Calculations on CuScSn (space group #186) (lattice fixed to that of CuTiSn) with PET-OMAD-S (machine-learned potential) yield a lowest optical phonon frequency at Γ (imaginary shown as negative) of 107.1 cm-1.

Calculations on AgScGeS4 (space group #82) with SOGGA (remark: doubtful: it relaxed to a cell whose proportions differ from the given one's by over 8%) yield a conduction-band effective mass of 0.93 m₀.